First-principles data

With DFT (LDA), we obtain for hexagonal YFI2 in P6_3/mmc, #194 an elastic constant C13 of 11.81 GPa, an elastic constant C33 of 36.98 GPa, an elastic constant C44 of 9.68 GPa and a Poisson's ratio (Voigt–Reuss–Hill average) of 0.276.

With SevenNet-0 (machine-learned potential), we obtain for PbTi2SnO6 in Amm2 (+3.6% biaxial strain in the (001) plane, other dimensions held) a ΔE vs. the undeformed cell of 24.82 meV per atom and an average in-plane normal stress (+ tensile, − compressive) of 7.149 GPa.

Calculations on rhombohedral Ba2GeI6 in R-3m, #166 with optPBE-vdW yield a CBM effective mass of 0.48 m_0.

With DFT-PBEsol, we obtain for orthorhombic WIrRh2 in Cmcm, #63 an atomic volume of 14.0 Å³ per atom.